First-principles data

* H-terminated Ge(110) (one H per surface Ge atom), etch step (*Ge)(*GeH)2GeH + Br(g) → (*Ge)(*GeH)2Ge• + HBr(g) (Br• taking H), 1.36 nm² cell: r²SCAN+rVV10 (remark: other bonds change too; the etchant has already bound at the start; the saddle may be that of another motion) change in surface-normal dipole per cell at the TS vs. the pre-reaction surface (outward positive) -0.85 e Å, net charge on the reacting Ge atom at the transition state from Hirshfeld population analysis 0.06 e, net charge on the reacting H atom at the transition state from Hirshfeld population analysis -0.05 e, net charge on the reacting Br atom at the transition state from Hirshfeld population analysis -0.28 e